Computed values

Calculations on In₃Al₂Cu₃Ni₂ (space group Cm, #8) with LDA (remark: doubtful: it includes the strain energy of another functional's geometry) yield an energy of mixing from Ni2Cu3Al5 and Ni2Cu3In5 in the Cm structure of 27.96 meV/atom.
With LDA, we obtain for InAl₄Cu₃Ni₂ (space group Cm, #8) (remark: doubtful: it includes the strain energy of another functional's geometry) an energy of mixing from Ni2Cu3Al5 and Ni2Cu3In5 in the Cm structure of 50.42 meV/atom.